[r²SCAN+rVV10] rhombohedral cesium germanium chloride [R3m]: change of the mean refractive index with pressure = 138.65 10⁻³ per GPa, largest stress-optic coefficient = 69.99 per TPa, largest acousto-optic figure of merit for longitudinal sound = 391.9 10⁻¹⁵ s³/kg, largest Brillouin figure n⁷p²/ρv = 6003.7 10⁻⁹ m² s/kg
[PBE+D3] Cd₃SCl₄ [P3m1]: volume = 23.9 Å³ per atom
[r²SCAN+rVV10] Rb₂AuAs [Cmcm]: magnetic moment = 0.00 μB per atom
[r²SCAN+rVV10] KScO₂ [R3̄m]: calculated Kane energy of the transition across the least direct gap = 1.12 eV
[r²SCAN+rVV10] Hg₂CdCl₂F₄ [P3̄m1]: magnetic moment = 0.00 μB per atom
[DFT (LDA)] Tc₂H [P3̄1m]: magnetic moment = 0.00 μB per atom
[r²SCAN+rVV10] Si₃B₂O₉ [C2]: formation energy = -2.87 eV per atom
[r²SCAN+rVV10, from the optical spectrum] Th2Se4SCl [Pmm2]: plasma energy of the free electrons = 4.17 eV
[DFT (r2SCAN)] RbZnVO₄ [P2₁/c]: density = 3.73 g/cm³, energy above competing phases = -25 meV/atom, cohesive energy = 4.92 eV/atom
[hybrid DFT (HSE06)] Cs₄CaF₆ [R3̄m]: calculated band gap = 6.67 eV
[DFT (r2SCAN)] Ca2PtSiI [R3m]: volume = 26.2 Å³ per atom
[DFT (r2SCAN)] UO2(SO4) [P42/m] (remark: without LO-TO splitting): highest zone-center phonon = 1193 cm⁻¹